[r2SCAN] Cu2InGaO4 in P-3m1 (remark: doubtful): harmonic mean of the directional hole effective masses = 3.077 m_e
[HSE06@PBE] SiGe3C4 in P-43m, +3% biaxial strain in the (111) plane, other dimensions held: calculated Eg = 2.35 eV
[PBE] Ta2WCN2 in Pm, +1.2% biaxial strain in the (010) plane: lattice parameter a = 5.249 Å, unit-cell parameter b = 2.883 Å, c lattice constant = 5.315 Å, D_calc = 13.89 g/cm³, average nearest-neighbor distance ⟨dNN⟩ = 2.102 Å, shortest N–neighbor distance in the first coordination shell = 2.058 Å
[SevenNet-l3i5 (machine-learned potential)] In3P2As in P3m1: compression modulus = 55 GPa